## Ba3Fe2O5Te (P4/mmm), at 300 K
r²SCAN results
κL ∥ a (within one 100 nm grain): 2.6 W m-1 K-1
κL ∥ b (within one 100 nm grain): 2.6 W m-1 K-1
intragrain lattice thermal conductivity along c for a grain size of 100 nm: 1.3 W m-1 K-1

## dysprosia (P-3m1, #164), at 600 K
r²SCAN results
κL,a: 3.0 W m-1 K-1
κL,b: 3.0 W m-1 K-1
κL along c: 2.8 W m-1 K-1

## Y2VO5 (C2/c, #15), at 600 K
r2SCAN+U results
constant-volume heat capacity: 2.74 MJ/(m³ K)

## ZnIn2TeS3 (P1, #1)
r2SCAN+rVV10 and r2SCAN results
position of the strongest infrared absorption band: 278 cm⁻¹
intensity of the strongest infrared line: 590 km/mol
summed IR intensity ΣI_IR: 2030 km/mol
highest longitudinal-optic (LO) polar mode frequency: 340 cm⁻¹